crystal; symmetry; method; Fermi-surface variation of the superconducting energy gap Δ calculated with r2SCAN [%]; ξ_0 (clean limit, r2SCAN) [nm]; clean-limit London penetration depth (r2SCAN) [nm]; λ_ep⟨(ħω)²⟩ with the r²SCAN functional [meV²]; logarithmic average phonon frequency ω_log in r2SCAN [meV]
orthorhombic Sc-Zr-Bi compound ScZr2Bi; Cmcm; r2SCAN meta-GGA; 84; 253; 92; 138; 14.4